First-principles data

compound, functional, Pb s character of the valence band edge [%]
cotunnite (PbCl2), r2SCAN+rVV10, 15